bilayer of PtSSe (S-Pt-Se from the bottom) on H-MoTe2 sliding from AbA BcA to AbA CaB stacking, site letters run upward, cations lowercase and anions uppercase, layers constrained to equal in-plane lattice constants
functional: HSE06-D3(BJ) on r2SCAN+rVV10 geometries
remark: not checked against measurements
change in the electrostatic potential step (top vacuum minus bottom vacuum): 183.1 mV
2D ferroelectric polarization (half the magnitude of the out-of-plane dipole change per area on switching): 0.810 pC/m

2L α-In2Se3 (tetrahedral sides outward, AbBcA/BaCcB → AbBcA/CbAaC sliding), under +2% biaxial strain, stacking listed bottom to top, anions in uppercase
functional: HSE06-D3(BJ) on r2SCAN+rVV10 geometries
remark: not checked against measurements
change in the electrostatic potential step (top vacuum minus bottom vacuum): -21.1 mV
2D ferroelectric polarization (half the magnitude of the out-of-plane dipole change per area on switching): 0.094 pC/m

bilayer of MoSSe (S-Mo-Se from the bottom) on WSe2 sliding from AbA BaB to AbA CbC stacking, site letters run upward, cations lowercase and anions uppercase, layers constrained to equal in-plane lattice constants
functional: HSE06-D3(BJ) on r2SCAN+rVV10 geometries
remark: not checked against measurements
change in the electrostatic potential step (top vacuum minus bottom vacuum): -11.5 mV
2D ferroelectric polarization (half the magnitude of the out-of-plane dipole change per area on switching): 0.051 pC/m

180°-twisted (antiparallel) HfS2 bilayer whose stacking slides from AbC AcB to AbC BaC, stacking listed bottom to top, anions in uppercase
functional: HSE06-D3(BJ) on r2SCAN+rVV10 geometries
remark: not checked against measurements
change in the electrostatic potential step (top vacuum minus bottom vacuum): -48.7 mV
2D ferroelectric polarization (half the magnitude of the out-of-plane dipole change per area on switching): 0.215 pC/m

R-type (parallel) bilayer GaS sliding from the AbbA BccB state to the AbbA CaaC state, stacking listed bottom to top, anions in uppercase
functional: HSE06-D3(BJ) on r2SCAN+rVV10 geometries
remark: not checked against measurements
change in the electrostatic potential step (top vacuum minus bottom vacuum): 14.0 mV
2D ferroelectric polarization (half the magnitude of the out-of-plane dipole change per area on switching): 0.062 pC/m

a parallel bilayer of SnSe2 on HfSe2 sliding from AbC AbC to AbC BcA stacking, sites lettered from the bottom, anions in capitals, strained to a common lattice
functional: HSE06-D3(BJ) on r2SCAN+rVV10 geometries
remark: not checked against measurements
change in the electrostatic potential step (top vacuum minus bottom vacuum): -35.6 mV
2D ferroelectric polarization (half the magnitude of the out-of-plane dipole change per area on switching): 0.158 pC/m

parallel bilayer of ZrS2 on H-MoTe2 sliding from AbA BcA to AbA CaB stacking, site letters run upward, cations lowercase and anions uppercase, layers constrained to equal in-plane lattice constants
functional: DFT (LDA)
remark: not checked against measurements; rough, as the gap is nearly or fully closed
change in the electrostatic potential step (top vacuum minus bottom vacuum): 75.8 mV
2D ferroelectric polarization (half the magnitude of the out-of-plane dipole change per area on switching): 0.336 pC/m
sliding barrier (out of AbA BcA stacking): 52.93 meV per unit cell
sliding barrier per area (out of AbA BcA stacking): 4.909 meV/Å²
sliding energy barrier from AbA CaB stacking: 0.69 meV per unit cell
peak interlayer shear stress (out of AbA BcA stacking): 812 MPa

R-type BN bilayer whose stacking order changes from Ab Bc to Ab Ca as one layer slides over the other, compressed along the stacking direction at 1 GPa, stacking written bottom first, anions in caps
functional: HSE06-D3(BJ) on r2SCAN+rVV10 geometries
remark: not checked against measurements
change in the electrostatic potential step (top vacuum minus bottom vacuum): -271.9 mV
2D ferroelectric polarization (half the magnitude of the out-of-plane dipole change per area on switching): 1.204 pC/m

pair of identically oriented H-MoTe2 monolayers gliding over each other from AbA BcB to AbA CaC stacking, under +2% biaxial strain, stacking listed bottom to top, anions in uppercase
functional: HSE06-D3(BJ) on r2SCAN+rVV10 geometries
remark: not checked against measurements
change in the electrostatic potential step (top vacuum minus bottom vacuum): 121.2 mV
2D ferroelectric polarization (half the magnitude of the out-of-plane dipole change per area on switching): 0.537 pC/m

stack of two identically oriented MoSe2 monolayers gliding from the AbA BcB to the AbA CaC arrangement, compressed along the stacking direction at 0.5 GPa, stacking written bottom first, anions in caps
functional: HSE06-D3(BJ) on r2SCAN+rVV10 geometries
remark: not checked against measurements
change in the electrostatic potential step (top vacuum minus bottom vacuum): 107.0 mV
2D ferroelectric polarization (half the magnitude of the out-of-plane dipole change per area on switching): 0.474 pC/m

an antiparallel bilayer of SnSe2 sliding from AbC AcB to AbC BaC stacking, sites lettered from the bottom, anions in capitals
functional: HSE06-D3(BJ) on r2SCAN+rVV10 geometries
remark: not checked against measurements
change in the electrostatic potential step (top vacuum minus bottom vacuum): -28.9 mV
2D ferroelectric polarization (half the magnitude of the out-of-plane dipole change per area on switching): 0.128 pC/m

parallel bilayer of boron phosphide on MoS2 sliding from AbA Bc to AbA Ca stacking, site letters run upward, cations lowercase and anions uppercase, layers constrained to equal in-plane lattice constants
functional: DFT (LDA)
remark: not checked against measurements; only one of the two stackings is stable, so it can't switch
change in the electrostatic potential step (top vacuum minus bottom vacuum): -24.3 mV
2D ferroelectric polarization (half the magnitude of the out-of-plane dipole change per area on switching): 0.108 pC/m

antiparallel bilayer of HfSe2 on GaSe sliding from AbbA BaC to AbbA CbA stacking, site letters run upward, cations lowercase and anions uppercase, layers constrained to equal in-plane lattice constants
functional: HSE06-D3(BJ) on r2SCAN+rVV10 geometries
remark: not checked against measurements
change in the electrostatic potential step (top vacuum minus bottom vacuum): -26.8 mV
2D ferroelectric polarization (half the magnitude of the out-of-plane dipole change per area on switching): 0.119 pC/m

a bilayer of WSSe (S-W-Se from the bottom) on WSe2 sliding from AbA BcB to AbA CaC stacking, sites lettered from the bottom, anions in capitals, strained to a common lattice
functional: HSE06-D3(BJ) on r2SCAN+rVV10 geometries
remark: not checked against measurements
change in the electrostatic potential step (top vacuum minus bottom vacuum): 103.8 mV
2D ferroelectric polarization (half the magnitude of the out-of-plane dipole change per area on switching): 0.460 pC/m

bilayer of α-In2Se3-type In2S3 (fourfold side down) sliding from AbBcA BcCaB to AbBcA CaAbC stacking, stacking listed bottom to top, anions in uppercase
functional: optB86b-vdW
remark: not checked against measurements; rough, as the gap is nearly or fully closed; a layer's own planes slip at some shifts, so it may keep its form only by symmetry
change in the electrostatic potential step (top vacuum minus bottom vacuum): 5.5 mV
2D ferroelectric polarization (half the magnitude of the out-of-plane dipole change per area on switching): 0.024 pC/m

parallel bilayer InSe (lower)/CdBr2 (upper) under interlayer sliding (initial stacking AbbA BcA, final stacking AbbA CaB), site letters run upward, cations lowercase and anions uppercase, layers constrained to equal in-plane lattice constants
functional: HSE06-D3(BJ) on r2SCAN+rVV10 geometries
remark: not checked against measurements
change in the electrostatic potential step (top vacuum minus bottom vacuum): -4.5 mV
2D ferroelectric polarization (half the magnitude of the out-of-plane dipole change per area on switching): 0.020 pC/m